Computed values

InPS4 in I-4 / an optimally tuned hybrid (PBE-based) / optimally tuned α_SR: 29.4 % / spread of the Wannier function used for tuning: 1.99 Å²
GeInTe in R-3m / r2SCAN+rVV10 / magnetic moment: 0.00 μB per atom
VO(SeO3) in P21/c / r2SCAN meta-GGA / ΔE_f: -1.69 eV atom⁻¹
Co5FeGe3 in P6_3/mcm / r2SCAN with spin-orbit coupling in second variation / r2SCAN m_orb at the site with the largest local moment: 0.034 Bohr magnetons
MnO4V in Cmcm, u: 9.9, double counting: following, bands: pbesol, kelvin: 600 / PBEsol+DMFT at 600 K with U = 9.9 eV, paramagnetic / DMFT-calculated electronic gap of the paramagnet: 1.66 eV / largest screened local moment along one axis from paramagnetic DMFT: 3.88 Bohr magnetons / largest DMFT instantaneous local moment m_inst along the spin quantisation axis: 3.96 Bohr magnetons
CaO6Rb2Te2 in R-3m / r2SCAN meta-GGA / shear elastic modulus: 16 GPa / tensile modulus: 42 GPa
CrO4Pr in I4_1/amd / HSE06 hybrid DFT / density: 4.88 g/cc / energy above the lowest-energy combination of other phases: -29 meV per atom
Al2SiS in I-42d / HSE06 hybrid DFT / calculated bandgap energy: 1.75 eV